{"formula": "rutile-type molybdenum dioxide", "case": "(001) slab, 5.4 Å film", "xc": "r²SCAN", "calculated band gap [eV]": 0.00}
{"formula": "CSiTi2", "sg": "P2_1/m", "xc": "PBE", "calculated band gap [eV]": 0.00}